DFT (PBEsol) predicts that PbY2Si in No. 38 has an aggregate shear-wave velocity V_S of 2.558 km s⁻¹ and an elastic Debye temperature θ_D of 291.2 K.
PET-OMat-S (machine-learned potential) gives NbHf3N4 in No. 69 an aggregate shear-wave velocity V_S of 3.173 km s⁻¹ and an elastic Debye temperature θ_D of 466.9 K.
r2SCAN meta-GGA gives MnNa2S2 in No. 72 (remark: not the ground state) an aggregate shear-wave velocity V_S of 2.366 km s⁻¹ and an elastic Debye temperature θ_D of 281.6 K.
PET-OMAD-S (machine-learned potential) gives Cu3AsS4 in No. 26 an aggregate shear-wave velocity V_S of 2.042 km s⁻¹ and an elastic Debye temperature θ_D of 262.8 K. Experiment gives Cu3AsS4 (phase not stated) a transverse speed of sound of 3.3 km/s (298 K, ultrasound).